Task: estimate the HSE result for Ti5Ir6Cu (Immm, #71) (at the lattice parameters of Ti5Co6Cu).
Answer: density of states within about 0.4 eV of the Fermi energy 0.442 states/eV per atom

Task: estimate the HSE03 result for Zr4PtIn2Ga (I4/mmm).
Answer: density of states within about 0.4 eV of the Fermi energy 0.597 states/eV per atom

Task: estimate the r²SCAN result for β-Mn-type Mo3Al2C (under uniaxial strain of -1.6% in the [111] direction).
Answer: density of states within about 0.4 eV of the Fermi energy 0.618 states/eV per atom, strain energy 3.308 meV per atom and uniaxial tensile stress (negative in compression) -5.179 GPa

Q: What does r²SCAN give for Hf2Zr2CrN5 (Immm, #71) (FM ordering)?
A: The density of states within about 0.4 eV of the Fermi energy is 0.303 states/eV per atom, the spin polarization around the Fermi energy is 6.18 % and the maximum site-projected spin moment is 2.812 μB.

Q: What does r²SCAN give for In (R-3m)?
A: The density of states within about 0.4 eV of the Fermi energy is 0.381 states/eV per atom.

Task: estimate the AM05 result for Ti2V4MoWGe4 (Cm).
Answer: density of states within about 0.4 eV of the Fermi energy 0.711 states/eV per atom

Q: What does WC give for C14 Laves phase TiCr2?
A: The density of states within about 0.4 eV of the Fermi energy is 0.765 states/eV per atom.

Q: What does AM05 give for Zr3Ta5N6 (C2/m, #12) (at the lattice parameters of Ta5Nb3N6)?
A: The density of states within about 0.4 eV of the Fermi energy is 0.418 states/eV per atom.